* BaLaInO4 (Pca2_1, #29): r2SCAN magnetization M 0.00 Bohr magnetons per atom
* ZrGeO4 (I41/a): HSE06 computed lowest direct bandgap 5.93 eV, computed band gap with SOC 5.77 eV
* W15Mo16Mn (F-43m, #216): r2SCAN V/N 15.7 Å^3/atom
* Ti6N5 (C2/m, #12): r²SCAN+rVV10 ΔHf -1.93 eV atom⁻¹
* (170) TaMoB surface (Cmcm, #63): r2SCAN surface energy σ 3.55 J/m²
* SrAg2SiS4 (I222, #23): HSE06 valence band complexity factor Nv*K* from HSE06 1.1, hole mass mh along the lowest-mass direction with the HSE06 hybrid functional 0.30 m₀, HSE06 hole effective mass along the heaviest direction 0.72 m₀, smallest HSE06-calculated vertical energy distance from the hole band to the next band near the VB edge 1.76 eV, assured valence-band Fermi surface complexity factor Nv*K* from HSE06 1.1, assured hole density-of-states effective mass (HSE06) 0.43 m₀
* (010) La5Ni2Al3 surface (Cmcm, #63), treated as non-magnetic: r2SCAN surface energy σ 0.91 J/m²
* NaZn2O(BO3) (P2_1/c, #14): r2SCAN V/N 11.8 Å^3/atom
* (110) Hf4C3 surface (C2/c, #15): r2SCAN surface energy σ 2.74 J/m²
* Sc3SiN2 (P63/mmc): PBEsol V/N 13.5 Å^3/atom
* Ti3TaAl2C2 (P3m1): r²SCAN+rVV10 magnetization M 0.00 Bohr magnetons per atom
* Ti8CN7 (Fm-3m), dilute Hf solute: PBEsol solution energy of Hf on the Ti site -1.77 eV, heat of solution of hafnium on the titanium sublattice at the solubility limit 0.35 eV, volume change per Hf atom substituting for Ti 4.9 Å3
* AgGe2As3 (Cc, #9): r²SCAN+rVV10 modulus of rigidity 28 GPa, modulus of elasticity in tension 75 GPa
* K3NdAs2S8 (C2/c, #15): r²SCAN+rVV10 ΔHf -1.09 eV atom⁻¹
* Ba16O15Te (Im-3m, #229): r²SCAN0 V/N 22.5 Å^3/atom
* ZnNi3B4O10 (P1): r²SCAN+U V/N 9.4 Å^3/atom
* BaMgNi2 (Pmma, #51): r2SCAN calculated density 5.26 g cm⁻³, E_compound − E_competing phases 168 meV per atom, crystal binding energy relative to isolated atoms 3.22 eV atom⁻¹, DOS at the Fermi level 0.66 per eV per atom
* Hf2TiN3 (P6_3/mmc, #194): r2SCAN calculated density 11.17 g cm⁻³, E_compound − E_competing phases 133 meV per atom, crystal binding energy relative to isolated atoms 7.09 eV atom⁻¹, DOS at the Fermi level 0.33 per eV per atom
* BaRu2P2 (I4/mmm, #139): r2SCAN calculated density 6.69 g cm⁻³, E_compound − E_competing phases -241 meV per atom, crystal binding energy relative to isolated atoms 5.36 eV atom⁻¹, DOS at the Fermi level 0.32 per eV per atom
* ScMgGa2 (Amm2, #38): r2SCAN calculated density 4.40 g cm⁻³, E_compound − E_competing phases 52 meV per atom, crystal binding energy relative to isolated atoms 3.29 eV atom⁻¹, DOS at the Fermi level 0.36 per eV per atom
* BaIrF6 (R-3, #148): r2SCAN modulus of rigidity 25 GPa, modulus of elasticity in tension 63 GPa
* Pd8Pt7TaF48 (P-1): r²SCAN0 (remark: the magnetic order is undecided) largest atomic magnetic moment 1.51 Bohr magnetons, μ0M 0.20 T, energetic preference for ferromagnetism over the lowest-lying alternative ordering 2 meV per magnetic atom
* Th2Ni5B4 (C2/m, #12): r2SCAN magnetization M 0.00 Bohr magnetons per atom
* YNi3ZnAl (P2/m): r2SCAN elongation of the equilibrium crystal shape 1.09, degree of flatness of the equilibrium particle shape 1.1, area-averaged γ of the equilibrium crystal shape (ECS) 1.737 J/m², formation energy ΔEf for a 5 nm crystallite -0.289 eV atom⁻¹, sphericity of the equilibrium crystal shape 0.96